Calculated properties

Formula; Case; Method; Remark; Binding energy (positive if bound) relative to 2 separate atoms of interstitial F 4.1 Å into the amorphous HfO2 (Fermi level at the VBM of amorphous InGaZn4O7) [eV]; Binding energy (positive if bound) relative to 2 separate atoms of interstitial F 4.1 Å into the amorphous HfO2 (Fermi level at mid-gap of amorphous InGaZn4O7) [eV]; Binding energy (positive if bound) relative to 2 separate atoms of interstitial F 4.1 Å into the amorphous HfO2 (Fermi level at the CBM of amorphous InGaZn4O7) [eV]
missing O atom with 2 F atoms added, near the boundary of amorphous HfO₂ on amorphous InGaZn₄O₇; z = 1.8 Å into amorphous HfO₂, with z = 0 at interface 1; DFT-HSE06; "one site in one model; the defect moves or rebonds away from this site; a lower structure may be missing; not checked against measurements"; -5.80; -0.85; 0.19